a-In–Ga–Zn–O with cation ratio In:Ga:Zn = 3:1:1, O atom (bonded to 2 In, 1 Ga and 1 Zn; 3.90 Å from the defect) at interstitial H (charge -1; as a hydroxyl; nearest metals Zn at 2.5 Å, Ga at 2.5 Å, Zn at 2.5 Å, In at 2.6 Å and In at 2.8 Å) by LAK on r2SCAN geometries (remark: such values missed their lab check; a learned potential made the glass; it may ionize in a larger cell; metals trap two of the electrons, and in HSE06 such forms are almost never as stable as charge +1; includes a lasting rearrangement of the glass) → ¹⁷O quadrupolar coupling constant C_Q -1.93 MHz
hcp magnesium in P6<sub>3</sub>/mmc, #194, r2SCAN structure by PBEsol → mean Fermi velocity v<sub>F</sub> 11.5 ×10⁵ m/s
diniobium carbide (Nb<sub>2</sub>C) in P-3m1, #164, r2SCAN structure by LAK + Boltzmann transport with a constant mean free path (remark: the same calculation in r2SCAN missed its lab check; the lattice has imaginary phonons at 295 K in one or more functionals) → Hall carrier concentration n<sub>H</sub> at 295 K (from the magnitude of the mean R<sub>H</sub>) 0.372 ×10²² cm⁻³, Hall mobility per nm of mean free path at 295 K 6.97 cm2/V·s
Cl-terminated α-cristobalite SiO<sub>2</sub>(101) (4.9 Cl/nm²), inhibitor layer of aniline (bound by aniline + Cl* → C6H6N* + HCl), 1.63 nm² cell by HSE06-D3(BJ)//r2SCAN+rVV10 (remark: r2SCAN+rVV10 missed its lab check on layers' densities and losses; this layer may not form) → reaction energy per newly adsorbed molecule as the surface density rises from 0 to 0.6 molecules/nm² 0.05 eV, reaction energy per newly adsorbed molecule as the surface density rises from 0.6 to 1.2 molecules/nm² -0.04 eV, reaction energy per newly adsorbed molecule as the surface density rises from 1.2 to 1.8 molecules/nm² -0.12 eV, reaction energy per newly adsorbed molecule as the surface density rises from 1.8 to 2.5 molecules/nm² -0.11 eV, reaction energy per newly adsorbed molecule as the surface density rises from 2.5 to 3.1 molecules/nm² 0.05 eV, reaction energy per newly adsorbed molecule as the surface density rises from 3.1 to 3.7 molecules/nm² -0.20 eV
Mo (bcc) sigma-5 (310)[001] symmetric tilt boundary containing Sn, one solute atom per 0.78 nm² by RPBE (remark: the same calculation in r2SCAN missed its lab check) → segregation energy at the most stable site, relative to a substitutional site in bulk Mo (negative = favorable segregation) -0.67 eV
IrF<sub>4</sub>* on Ir(211) by rev-vdW-DF2 (remark: some starts fell apart, so it may be short-lived) → ΔZPE of adsorption 0 eV, Bader charge on the adsorbate (net) -0.85 e, adsorption-induced work function change at a coverage of one adsorbate per 1.09 nm² 0.71 eV, maximum harmonic vibrational wavenumber of the adsorbate 611 1/cm
one N atom replacing one O atom in amorphous In-Ga-Zn oxide (In:Ga:Zn atomic ratio 1:1:4), at an O site originally bonded to Ga at 1.85 Å, Ga at 1.85 Å, Zn at 1.92 Å by DD-PBE0 (remark: a learned potential made the glass; not checked against measurements, and a related check on crystals missed; one site in one model) → transition level ε(1+/1−) measured down from the CBM 1.31 eV, transition level ε(1+/1−) measured from the VBM 1.98 eV
non-crystalline InGaZnO<sub>4</sub> formed by cooling at 270 kelvin per picosecond, O atom (bonded to 1 In, 1 Ga and 1 Zn; 3.79 Å from the defect) at interstitial H (charge +1; as a hydroxyl; nearest metals Ga at 2.3 Å, Ga at 2.7 Å, Zn at 2.7 Å, In at 2.8 Å and Zn at 3.0 Å) by HSE06 on r2SCAN geometries (remark: such values missed their lab check; a learned potential made the glass) → ¹⁷O quadrupolar coupling constant C_Q 4.11 MHz
hydrogenated amorphous silicon (a-Si:H) containing 10% hydrogen (H<sub>12</sub>Si<sub>108</sub> supercell), one Ar atom, at one cell's lowest site, centred 2.19 Å from the nearest atom of the undisturbed glass, closest contact Ar to H 2.48 Å by r2SCAN on r2SCAN+rVV10 geometries (remark: not checked against measurements; a learned potential made the glass) → solution energy E<sub>sol</sub> (gas-phase reference, negative = bound) 0.38 eV
monoclinic hafnium oxide, Bi atom occupying a Hf lattice site (BiHf), in its lowest form at each charge by r2SCAN (remark: not checked against measurements) → algebraically smallest eigenvalue of P<sub>ij</sub>, the elastic dipole tensor, in the -1 charge state with E<sub>F</sub> at the valence-band edge (positive if the crystal expands) 12.5 eV, middle of the three eigenvalues of the elastic dipole P, charge state q = -1, Fermi level pinned at the VBM, P > 0 for expansion 16.2 eV, largest principal value of the elastic dipole tensor in charge state -1 with the Fermi level at the VBM (positive for lattice expansion) 20.0 eV
Cu with native oxide, represented by Cu<sub>2</sub>O(100) bearing 5.6 bridging OH/nm², compared to SiOCH-like methylated a-SiO<sub>2</sub> bearing 2.8 Si-CH<sub>3</sub>/nm² and 1.4 OH/nm², initial uptake of bis(ethylcyclopentadienyl)ruthenium after the inhibitor aniline (100 Pa; a full layer wherever it stays), precursor at 10 Pa by transition-state theory on rev-vdW-DF2//r2SCAN+rVV10 (no better than guessing on published processes) (remark: this method missed its lab check on sticking probabilities; first steps on ideal surfaces, not a film's selectivity; one patch of a glass that a learned potential made; the limits are for a further step that takes 1 s or no time; the slab may have a lower form; this approach missed its lab check on selectivity; uptake on SiOCH is rough; uptake on oxidised Cu is rough) → log₁₀ of uptake rate on oxidized Cu over SiOCH (lower limit, 150 °C) -19.0, log10(r<sub>ox</sub>-Cu/r_SiOCH) upper bound (150 °C) -16.0
silicon (Si), Se-vacancy pair (SeSi–VSi), charge +1, spin 1/2, about Cs symmetry, nucleus: Si with 4 Si at 2.35 to 2.36 Å, 5.92 Å from the atom with the most spin, mean of 2 alike by HSE06 (remark: the isotropic part lacks core polarization) → isotropic hyperfine interaction with the ²⁹Si nucleus -11.0 MHz, anisotropic ²⁹Si hyperfine constant b (A∥ = a + 2b) -2.00 MHz
clean (111) surface of copper, surface Cu atom (bonded to 9 Cu, and to B and Cl of the adsorbate; 0.1 Å above the adsorbate-free surface's top heavy atom; one of 3 alike) beside intact adsorbed BCl3, coverage 1.14 per nm² by r2SCAN+rVV10 → lower end of the Cu–Cu bond-length range 2.51 Å, maximum Cu–Cu bond length 2.56 Å, d(Cu–B_ads) 2.32 Å, d(Cu–Cl_ads) 2.46 Å
loss of one H atom from adsorbed CH<sub>3</sub>C(CH<sub>2</sub>)CH<sub>3</sub> to the Ru(0001) surface, leaving CH<sub>3</sub>C(CH)CH<sub>3</sub>* and H* by harmonic transition-state theory on r2SCAN+rVV10//rev-vdW-DF2 (remark: the same calculation in rev-vdW-DF2 missed its lab check on barriers) → log10 of the forward rate constant in s⁻¹ at 200 °C 11.6, log10 of the forward rate constant in s⁻¹ at 300 °C 11.9, log10 of the forward rate constant in s⁻¹ at 400 °C 12.1, log10(k<sub>rev</sub>/s⁻¹) at 300 °C, per site at unit coverages 7.4, log10 of the fraction of gas-phase collisions with the surface that lead to reaction at 300 °C 0.0
indium gallium oxide (amorphous, 1 In per 5 Ga), O atom (bonded to 3 Ga; 1.86 Å from the defect) at an O vacancy holding two H (charge +2; as one H on metal and a hydroxyl; the missing O was bonded to 3 Ga; nearest metals Ga at 2.0 Å, Ga at 2.2 Å, Ga at 2.6 Å, Ga at 3.2 Å and Ga at 3.4 Å) by r2SCAN (remark: not checked against measurements; a learned potential made the glass; without the cell's charged background, about 0.2 eV higher per unit of positive charge; with the core hole its sign may differ) → O 1s binding energy shift without final-state effects, relative to the O average in the defect-free film -0.05 eV, O 1s BE shift (initial state only, same atom, defective minus pristine) 0.31 eV
4H-silicon carbide in P6<sub>3</sub>mc, #186, Cr atom occupying a Si lattice site (CrSi), 4H polytype, charge 0, spin 1, on the quasi-cubic site of Si, about C3v symmetry, nucleus: C with 4 Si at 1.88 to 1.89 Å, 3.64 Å from the atom with the most spin, mean of 6 alike by DD-PBE0 on HSE06 geometries → A<sub>iso</sub>(¹³C) 0.28 MHz, axial component b of the carbon-13 hyperfine tensor (A∥ = a + 2b) 0.46 MHz, atomic spin population (Voronoi partitioning) 0.000 electrons